Calculated properties

We ran WC on TaCuAl (P4/nmm) and found that its density of states within about 0.2 eV of the Fermi level is 0.529 states/eV per atom.

We ran LDA on tetragonal RhZn2In (I-4m2) and found that its density of states within about 0.2 eV of the Fermi level is 0.302 states/eV per atom and its mean Fermi velocity is 6.870 10⁵ m/s.

We ran r²SCAN on Si2GeSn (P3m1) (-1% biaxial strain in the (10-10) plane) and found that its density of states within about 0.2 eV of the Fermi level is 0.078 states/eV per atom, its energy relative to the unstrained cell is 2.543 meV/atom and its mean in-plane stress, positive in tension is -1.684 GPa.

When Y3CdAl3Ge2 (P-62m) is calculated with PBEsol, the density of states within about 0.2 eV of the Fermi level is 0.380 states/eV per atom, the shear modulus (Hill average) is 42.23 GPa, the Young's modulus (Hill average) is 108.3 GPa, the elastic constant C11 is 123.9 GPa, the elastic constant C12 is 62.43 GPa and the elastic constant C13 is 57.64 GPa.

When SrNiAlGe2 (I4mm) is calculated with BEEF-vdW, the density of states within about 0.2 eV of the Fermi level is 0.369 states/eV per atom.

We ran TPSS on trigonal Ba2Au (P-3m1) and found that its density of states within about 0.2 eV of the Fermi level is 0.827 states/eV per atom and its mean Fermi velocity is 4.258 10⁵ m/s.

We ran MS-B86bl on tetragonal ZrMn2 (I4/mmm) and found that its density of states within about 0.2 eV of the Fermi level is 1.131 states/eV per atom and its mean Fermi velocity is 2.874 10⁵ m/s.

When MAX-phase Ti2AlN ((0001) biaxial strain, ε = +0.5%) is calculated with MS-B86bl, the density of states within about 0.2 eV of the Fermi level is 0.447 states/eV per atom, the energy relative to the unstrained cell is 0.642 meV/atom and the mean in-plane stress, positive in tension is 1.646 GPa.

When trigonal GaAlNAs (P3m1) (P = 9 GPa) is calculated with PBEsol, the density of states within about 0.2 eV of the Fermi level is 0.142 states/eV per atom, the Drude plasma energy (mean over directions) is 2.809 eV, the Drude plasma energy (in the basal plane) is 3.065 eV, the Drude plasma energy (along c) is 2.209 eV, the resistivity times mean free path, ρλ (mean over directions) is 38.57 10⁻¹⁶ Ω m² and the resistivity times mean free path, ρλ (in the basal plane) is 31.08 10⁻¹⁶ Ω m².

When tetragonal Mo3In (P4/mmm) is calculated with PBEsol, the density of states within about 0.2 eV of the Fermi level is 0.658 states/eV per atom, the mean Fermi velocity is 3.306 10⁵ m/s, the shear modulus (Hill average) is 76.08 GPa, the Young's modulus (Hill average) is 200.7 GPa, the elastic constant C11 is 260.2 GPa and the elastic constant C12 is 168.9 GPa.

When rhombohedral ZnLaPtAu (R3m) (same cell size and shape as MgLaPtAu) is calculated with vdW-DF-C09, the density of states within about 0.2 eV of the Fermi level is 0.462 states/eV per atom and the mean Fermi velocity is 5.988 10⁵ m/s.

We ran PBEsol on tetragonal HfSc3In4 (I4/mmm) and found that its density of states within about 0.2 eV of the Fermi level is 0.973 states/eV per atom, its shear modulus (Hill average) is 42.05 GPa, its Young's modulus (Hill average) is 107.9 GPa, its elastic constant C11 is 116.6 GPa, its elastic constant C12 is 58.76 GPa and its elastic constant C13 is 70.17 GPa.